DFT results

Ni4MgSb (C2/m) / r²SCAN / mean distance from the Mg site to its 12 nearest neighbours 2.658 Å